Computed values

crystal  symmetry  case  functional  result
Zn3MnFe8O16  R3m, rhombohedral  temperature: 300  r²SCAN+U  four-phonon scattering fraction for heat-carrying modes at 300 K from the Boltzmann transport equation with r2SCAN+U 4.7 %; r2SCAN+U BTE phonon MFP at 50% thermal conductivity accumulation at 300 K 143.1 nm
BaCu2O2  I4_1/amd, tetragonal  -  r²SCAN+U  four-phonon scattering fraction for heat-carrying modes at 300 K from the Boltzmann transport equation with r2SCAN+U 18.1 %
LaMoO3  Pnma, orthorhombic  temperature: 300  r²SCAN+U  four-phonon scattering fraction for heat-carrying modes at 300 K from the Boltzmann transport equation with r2SCAN+U 8.2 %; r2SCAN+U BTE phonon MFP at 50% thermal conductivity accumulation at 300 K 38.9 nm; relative increase in r²SCAN+U κph at T = 300 K with isotope scattering switched off 0.9 %
LiCaP  Pnma  -  r²SCAN+U  four-phonon scattering fraction for heat-carrying modes at 300 K from the Boltzmann transport equation with r2SCAN+U 6.0 %
MnO2  I4/m  temperature: 300  r²SCAN+U  four-phonon scattering fraction for heat-carrying modes at 300 K from the Boltzmann transport equation with r2SCAN+U 2.5 %; r2SCAN+U BTE phonon MFP at 50% thermal conductivity accumulation at 300 K 139.9 nm
BaCaV2O7  Pnma, orthorhombic  -  r²SCAN+U  four-phonon scattering fraction for heat-carrying modes at 300 K from the Boltzmann transport equation with r2SCAN+U 22.6 %
CuHgMn2O6  P1  temperature: 300  r²SCAN+U  four-phonon scattering fraction for heat-carrying modes at 300 K from the Boltzmann transport equation with r2SCAN+U 15.1 %; r2SCAN+U BTE phonon MFP at 50% thermal conductivity accumulation at 300 K 22.0 nm
Mn2Sn3O8  P63mc  temperature: 300  r²SCAN+U  four-phonon scattering fraction for heat-carrying modes at 300 K from the Boltzmann transport equation with r2SCAN+U 3.8 %; r2SCAN+U BTE phonon MFP at 50% thermal conductivity accumulation at 300 K 87.2 nm
double perovskite Ba2NiMoO6  Fm-3m  temperature: 300  r²SCAN+U  four-phonon scattering fraction for heat-carrying modes at 300 K from the Boltzmann transport equation with r2SCAN+U 7.0 %; r2SCAN+U BTE phonon MFP at 50% thermal conductivity accumulation at 300 K 32.2 nm
cubic Na2WO4  -  -  r²SCAN+U  four-phonon scattering fraction for heat-carrying modes at 300 K from the Boltzmann transport equation with r2SCAN+U 11.4 %
AlCrCl6  C2, monoclinic  -  r²SCAN+U+rVV10  four-phonon scattering fraction for heat-carrying modes at 300 K from the Boltzmann transport equation with r2SCAN+U 6.1 %; r2SCAN+U BTE phonon MFP at 50% thermal conductivity accumulation at 300 K 34.2 nm
hollandite TiO2  I4/m  -  r²SCAN+U  four-phonon scattering fraction for heat-carrying modes at 300 K from the Boltzmann transport equation with r2SCAN+U 12.6 %
normal spinel MgAl2O4  -  -  r²SCAN+U  four-phonon scattering fraction for heat-carrying modes at 300 K from the Boltzmann transport equation with r2SCAN+U 2.5 %
W3TeO12  P1, triclinic  -  r²SCAN+U  four-phonon scattering fraction for heat-carrying modes at 300 K from the Boltzmann transport equation with r2SCAN+U 4.4 %
Mg2Ni3O8  C2/m, monoclinic  -  r²SCAN+U  four-phonon scattering fraction for heat-carrying modes at 300 K from the Boltzmann transport equation with r2SCAN+U 4.2 %
LiMnVO4  Cmcm, orthorhombic  temperature: 300  r²SCAN+U  four-phonon scattering fraction for heat-carrying modes at 300 K from the Boltzmann transport equation with r2SCAN+U 6.2 %; r2SCAN+U BTE phonon MFP at 50% thermal conductivity accumulation at 300 K 22.0 nm
TiSiO3  C2/m, monoclinic  -  r²SCAN+U+rVV10  four-phonon scattering fraction for heat-carrying modes at 300 K from the Boltzmann transport equation with r2SCAN+U 5.0 %; r2SCAN+U BTE phonon MFP at 50% thermal conductivity accumulation at 300 K 87.4 nm